First-principles data

the polar Pca2₁ phase of Hf0.5Zr0.5O2 doped with N on 3.12% of anion sites and compensated by vacancies on 1.56% of O sites ((111) film, biaxial strain ε = -2%, one quasi-random cation arrangement in a Hf16Zr16O61N2 cell) was studied in r2SCAN+rVV10, where its average Born effective charge of Hf equals 5.21 e, its average Born effective charge of Zr equals 5.29 e, its average Born effective charge of O equals -2.65 e and its average Born effective charge of N equals -3.11 e.
C-doped tetragonal (P42/nmc) Hf0.5Zr0.5O2 with C on 1.56% of anion sites and charge-compensating O vacancies on 1.56% of O sites (fully relaxed, single Hf16Zr16CO62 SQS) was studied in r2SCAN+rVV10 (remark: the cell is held, and may deform if free), where its average Born effective charge of Hf equals 5.29 e, its average Born effective charge of Zr equals 5.34 e, its average Born effective charge of O equals -2.69 e and its average Born effective charge of C equals -3.45 e.